DFT results

* PbIn₂Te₄ in R3̄m: HSE06+D3 theoretical direct band gap 1.26 eV, theoretical E_gap with SO coupling 0.66 eV, ρ 6.39 g cm⁻³, ΔE vs. competing phases 73 meV per atom
* Ba₄Ce₃O₉(O₂) in P1̄: HSE06 theoretical direct band gap 3.71 eV, theoretical E_gap with SO coupling 3.58 eV